Within r2SCAN+rVV10, GaN (wurtzite), Sr content 4.17% and Ge content 4.17% of cation sites (stress-free, one quasi-random Ga44Sr2Ge2N48 cell) (remark: not checked against measurements) is found to have a thickness-mode electromechanical coupling coefficient kt² of 1.6 %.
wurtzite GaN with Mg on 16.7% of the cation sites and Sn on 16.7% of the cation sites (stress-free, one quasi-random Ga32Mg8Sn8N48 cell) was studied in DFT (LDA) (remark: not checked against measurements), where its thickness-mode electromechanical coupling coefficient kt² equals 3.7 %.